Calculated properties

At the DFT-r2SCAN level, Cr3Si-type PtMo<sub>3</sub> shows a NN Mo–Mo separation of 2.49 Å and a shortest Mo–Pt distance of 2.79 Å. According to r2SCAN+rVV10, In<sub>2</sub>BeCl<sub>4</sub> (#121) has a shortest Be–Cl distance of 2.03 Å and a NN In–In separation of 2.79 Å.